{"formula": "cubic AlCoRuHf", "sg": "F-43m", "case": "point defect Zn_Al, substitution level 1/8", "xc": "LDA", "electronic density of states near the Fermi level (within about 0.4 eV) [states/eV per atom]": 0.396}
{"formula": "Pt2Cu2Al", "sg": "R-3m", "case": "neutral Cu-on-Al antisite, 35-atom cell", "xc": "r2SCAN+rVV10+SOC", "electronic density of states near the Fermi level (within about 0.4 eV) [states/eV per atom]": 0.516}
{"formula": "Hf3Ru2Ir", "sg": "P4/mmm", "case": "(101) surface, 9.2 Å film", "xc": "HSE06", "remark": "doubtful: it includes the strain energy of another functional's geometry", "E_surf [J/m2]": 2.52}
{"formula": "monoclinic Zn5MgSSe5", "sg": "Pm", "case": "neutral point defect Mg_Zn (site 4 of 5), 24-atom supercell", "xc": "HSE06", "calculated largest eigenvalue gap in the neighborhood of the Fermi level [eV]": 2.655, "calculated HOMO-LUMO energy gap ΔE_HL [eV]": 2.655}
{"formula": "rhombohedral AgCa2O6At", "sg": "R3", "xc": "PBEsol", "remark": "doubtful: the cell isn't fully relaxed", "calculated largest eigenvalue gap in the neighborhood of the Fermi level [eV]": 2.457, "calculated HOMO-LUMO energy gap ΔE_HL [eV]": 0.000}
{"formula": "tetragonal In2ZnZr3", "sg": "P4/mmm", "case": "neutral point defect H_i, supercell size: 24 atoms, reference: pure elements", "xc": "optPBE-vdW", "remark": "doubtful: it includes the strain energy of another functional's geometry", "defect formation enthalpy ΔH_f [eV]": 0.25}
{"formula": "tetragonal CuFeHf2", "sg": "P4/mmm", "case": "(110) facet, d_slab = 8.8 Å", "xc": "LDA", "net magnetization [Bohr magnetons per atom]": 0.00}
{"formula": "GeO2", "sg": "Pna21", "case": "neutral H interstitial, 24-atom cell, O-rich", "xc": "r2SCAN", "defect formation enthalpy ΔH_f [eV]": 1.93}
{"formula": "Fe4Co3NiPt4", "sg": "Imm2", "xc": "GAM", "remark": "doubtful: it includes the strain energy of another functional's geometry", "formation energy per atom [eV/atom]": -0.12}
{"formula": "rhombohedral InZnAuBa", "sg": "R3m", "case": "(11-20) facet, d_slab = 11.4 Å", "xc": "PET-MAD-S 1.6 (machine-learned potential)", "E_surf [J/m2]": 0.71}
{"formula": "hexagonal RuY6Sb2", "sg": "P-62m", "xc": "MS1", "electronic density of states near the Fermi level (within about 0.4 eV) [states/eV per atom]": 0.957}
{"formula": "tetragonal ScGeNbO6", "sg": "P42nm", "case": "neutral point defect V_O (site 3 of 3), supercell size: 36 atoms, reference: pure elements", "xc": "r2SCAN", "defect formation enthalpy ΔH_f [eV]": 4.89}
{"formula": "orthorhombic IrRu3W4", "sg": "Fmm2", "xc": "PET-OMAD-S (machine-learned potential)", "Voigt–Reuss–Hill shear modulus [GPa]": 131.3, "modulus of elasticity (Hill average) [GPa]": 345.7, "maximum phonon frequency at Γ (simulation cell) [cm⁻¹]": 267.4, "enthalpy of mixing ΔH_mix from the Pmma end members WIr and WRu [meV atom⁻¹]": -7.636, "Poisson's ratio (Voigt–Reuss–Hill average)": 0.316, "v_L (polycrystal) [km/s]": 5.277}
{"formula": "Co6Al5CdSi3", "sg": "P31m", "case": "far pair", "xc": "MACE-MPA-0 (machine-learned potential)", "energy of the pair relative to the two isolated defects [eV]": 0.059}
{"formula": "monoclinic VCoS3", "sg": "P21/m", "xc": "GAM", "electronic density of states near the Fermi level (within about 0.2 eV) [states/eV per atom]": 0.531}
{"formula": "trigonal AlTa2Ti2C3", "sg": "P3m1", "xc": "HSE06", "electronic density of states near the Fermi level (within about 0.4 eV) [states/eV per atom]": 0.225, "Voigt–Reuss–Hill shear modulus [GPa]": 170.8, "modulus of elasticity (Hill average) [GPa]": 408.0, "C11 [GPa]": 468.1, "C12 [GPa]": 113.9, "C13 [GPa]": 113.8}
{"formula": "Ca", "case": "slab model of the (0001) surface, t ≈ 13 Å, outermost Ca atoms replaced with Sr", "xc": "PBEsol", "electronic density of states near the Fermi level (within about 0.2 eV) [states/eV per atom]": 1.516}
{"formula": "cubic Ir3W", "sg": "Pm-3m", "case": "neutral point defect Ir_W, 32-atom supercell", "xc": "r2SCAN", "electronic density of states near the Fermi level (within about 0.4 eV) [states/eV per atom]": 0.681}
{"formula": "trigonal MoNb4CN4", "sg": "P3m1", "case": "point defect Ta_Nb (site 2 of 4), substitution level 1/16", "xc": "r2SCAN", "electronic density of states near the Fermi level (within about 0.4 eV) [states/eV per atom]": 0.168}
{"formula": "AgSbS2", "sg": "P4mm", "xc": "r2SCAN", "length of lattice vector a [Å]": 3.878, "cell length c [Å]": 5.895, "density [g/cm^3]": 5.501, "average nearest-neighbor distance ⟨d_NN⟩ [Å]": 2.485, "min. internuclear distance [Å]": 2.382, "experiment": "AgSbS2 (miargyrite, C2/c): density 5.25 g/cm³ (specific gravity of mineral)"}
{"formula": "cubic Co7Zr4Ge6", "sg": "Im-3m", "case": "point defect Pb_Ge, substitution level 1/12", "xc": "v2-sregTM", "electronic density of states near the Fermi level (within about 0.4 eV) [states/eV per atom]": 0.591}
{"formula": "Hf2Ni3CuAl2", "sg": "P3m1", "case": "(11-20) surface, 6.1 Å film", "xc": "r2SCAN+rVV10", "electronic density of states near the Fermi level (within about 0.2 eV) [states/eV per atom]": 0.790}
{"formula": "Ni3Pt3Co", "case": "slab model of the (010) surface, thickness ≈ 7 Å, indices referred to the ordered cell, Ru substituted for the outermost Pt", "xc": "HSE06", "calculated band gap E_g [eV]": 0.00}
{"formula": "NbMo2", "sg": "I4/mmm", "case": "(001) surface, 19.1 Å film", "xc": "optPBE-vdW", "electronic density of states near the Fermi level (within about 0.2 eV) [states/eV per atom]": 1.058}
{"formula": "trigonal La3P2S", "sg": "P-3m1", "case": "(11-20) facet, d_slab = 4.2 Å", "xc": "PBEsol", "vacuum work function [eV]": 2.44}
{"formula": "tetragonal PtMg2", "sg": "I4/mcm", "case": "(101) facet, d_slab = 10.5 Å", "xc": "LDA", "calculated band gap E_g [eV]": 0.00}
{"formula": "monoclinic Ni2VTe3", "sg": "P21/m", "case": "free-standing 2D crystal, 1-layer slab", "xc": "SOGGA", "remark": "doubtful: it includes the strain energy of another functional's geometry", "formation energy per atom [eV/atom]": -0.30}
{"formula": "orthorhombic ZnNi4O5", "sg": "Immm", "xc": "PBEsol", "remark": "not the ground state; doubtful", "volume per atom [A^3/atom]": 9.0}
{"formula": "A15 Ta3Au", "sg": "Pm-3n", "xc": "HSE06", "electronic density of states near the Fermi level (within about 0.4 eV) [states/eV per atom]": 0.909}
{"formula": "cubic AlFe2Mo", "sg": "Fm-3m", "case": "point defect Pb_Mo, substitution level 1/8", "xc": "PBEsol", "remark": "not the ground state", "length of lattice vector a [Å]": 5.814, "average distance from the dopant site to its 8 nearest neighbors [Å]": 2.615, "relative variation of the volume per atom [%]": 1.697}
{"formula": "monoclinic Ni6Rh3VTa2", "sg": "C2/m", "xc": "PBEsol", "formation energy per atom [eV/atom]": -0.40}
{"formula": "h-TiBaO3", "case": "point defect Ru_Ti (site 1 of 2), substitution level 1/6", "xc": "N12-SX", "remark": "doubtful", "calculated largest eigenvalue gap in the neighborhood of the Fermi level [eV]": 1.120, "experiment": "undoped TiBaO3 (tetragonal, P4mm): band gap 3.26 eV (298 K)"}